DFT results

formula  system  functional  remark  IR intensity per cell with the field normal to the surface [km/mol]
amorphous SiO₂ surface with 4.1 OH groups per nm²  band of the umbrella of CH3 bonded to C (one mode per cell) at the reacting site after the step O-H* + Si(nPr)(OMe)3 → O-Si(nPr)(OMe)2* + MeOH, cell area 1.5 nm²  GGA-PBEsol  not checked against measurements; one small patch, and a learned potential made the glass; the product may have lower forms  2.3